DFT results

We ran r²SCAN+rVV10 on the band of the O-H stretch of hydrogen-bonded OH bonded to Si (one mode per cell) at the reacting site before the step O-Ru(C5H5)* + H2O + H2O → O-Ru(OH)* + CpH + H2O (earlier: RuCp2 binds at O-H and loses Cp as CpH) on α-cristobalite SiO2(101) with 4.9 single silanols per nm² (1.6 nm² cell) (remark: such values missed their lab check in r2SCAN+rVV10) and found that its harmonic frequency is 3530 cm⁻¹ and its harmonic freq. (deuterated, H → D) is 2574 cm⁻¹.